formula	space group	system	functional	remark	result
NiIn2	Fddd	(010) surface, 7.0 Å film	DFT-LDA	doubtful: it includes the strain energy of another functional's geometry	specific surface energy 1.1 J m⁻²
Mo2Rh2Pt5(100) slab	C2/m	slab thickness = 4.1 Å	DFT (PBEsol)	-	near-Fermi-level density of states (DOS, window half-width ≈ 0.2 eV) 1.460 states/eV per atom
Ag2Cu3	I4/mmm	-	vdW-DF-cx	-	near-Fermi-level density of states (DOS, window half-width ≈ 0.2 eV) 0.288 states/eV per atom
TaMoS4	P-6m2	substitutional Cl on the S site (next to 3 Mo), 1 out of 16	r²SCAN+D3(BJ)	-	near-Fermi-level density of states (DOS, window half-width ≈ 0.4 eV) 0.414 states/eV per atom
Nb14WFe	P4/mmm	neutral vacant Nb site (site 1 of 5), 32-atom cell, chemical potentials of the pure elements	HSE06 hybrid DFT	doubtful: it includes the strain energy of another functional's geometry	energy of formation 3.2 eV
Ba2Ru7O18	P-1	substitutional Al on the O site (site 3 of 9), 1 out of 18	r2SCAN meta-GGA	-	ΔE_sub -0.2 eV
La3Bi2S(11-20) slab	P-3m1	slab thickness = 6.7 Å	HISS	doubtful: it includes the strain energy of another functional's geometry	specific surface energy 0.9 J m⁻²
MnAgIn2Te4	I-42m	substitutional Mo on the Mn site, 1 out of 4	r2SCAN meta-GGA	-	near-Fermi-level density of states (DOS, window half-width ≈ 0.4 eV) 0.335 states/eV per atom; near-EF spin polarization -30.26 %; total spin moment per cell 16.77 μ_B; largest local magnetic moment (spin contribution) 4.450 μ_B
SnGe(10-10) slab	P63mc	3.7 Å thick hydrogen-passivated film	HSE06 hybrid DFT	-	IP 5.2 eV
Mg2CdZn3S6	P31m	-	HSEsol	doubtful: it includes the strain energy of another functional's geometry	excess enthalpy over a mechanical mixture of P3m1 MgZnS2 and P3m1 CdZnS2 -1.846 meV per atom
YCoSi	P4/nmm	-	mTASK	-	near-Fermi-level density of states (DOS, window half-width ≈ 0.2 eV) 0.333 states/eV per atom
TiAl3	I4/mmm	Nb substituting for Ti (site 2 of 2), 25% Nb	HSE06 hybrid DFT	-	near-Fermi-level density of states (DOS, window half-width ≈ 0.4 eV) 0.228 states/eV per atom
ZrIrRhIn	I-4m2	neutral vacant Rh site, 32-atom simulation cell	r2SCAN meta-GGA	-	average outward breathing displacement of the defect's nearest neighbours -0.026 Å; maximum host-atom displacement Δr_max 0.073 Å
Ca2Mg3Y(110) slab	P4/mmm	slab thickness = 5.4 Å	HSE06 hybrid DFT	-	theoretical electronic band gap 0.0 eV
Ca2RuIr3Si4	P-4m2	substitutional Sr on the Ca site, 1 out of 8	DFT (PBEsol)	-	near-Fermi-level density of states (DOS, window half-width ≈ 0.4 eV) 0.459 states/eV per atom
B2 PdAl	-	substitutional Sb on the Pd site, 1 out of 16	DFT (PBEsol)	-	near-Fermi-level density of states (DOS, window half-width ≈ 0.4 eV) 0.291 states/eV per atom